First-principles data

Ca2Sb2O7 (Imma, No. 74) was studied in diffusion Monte Carlo on cohesion (with LDA's fixed nodes), where its DMC atomization energy per atom equals 5.02 eV/atom.